Simulation summary

crystal	space group	case	method	remark	result
layered LiRhO2	R-3m	-3% biaxial strain in the (0001) plane	HSE06@PBE	doubtful: the step to a band edge, which was taken from another method's bands, may not hold here	theoretical lowest direct bandgap 3.240 eV
Ta-Ru-Cu compound Ta2RuCu	P4mm, #99	-	DFT (PBE)	-	average DOS within approximately ±0.2 eV of the Fermi level 0.479 states/eV per atom; average Fermi velocity 3.951 10⁵ m/s
Ga2AlP3 (gallium aluminum phosphide)	P3m1, #156	-	rSCAN	-	theoretical lowest direct bandgap 2.399 eV
Sc2InN3 (scandium indium nitride)	I4/mmm, #139	-	DFT-LDA	-	theoretical lowest direct bandgap 0.388 eV
V3NbN4 (vanadium niobium nitride)	P4/mmm, #123	-	DFT (PBE)	-	average DOS within approximately ±0.2 eV of the Fermi level 0.793 states/eV per atom
Ti-Cu-Al compound TiCuAl2	P-6m2, #187	-	WC	doubtful: it includes the strain energy of another functional's geometry	ΔH_f -0.2 eV/atom
ScAlN2 (scandium aluminum nitride)	R3m, #160	-	DFT (PBEsol)	-	atomic volume 12 Å^3/atom
RhPtRuAl3	P4mm	-	DFT (PBEsol)	-	bulk elastic modulus 213 GPa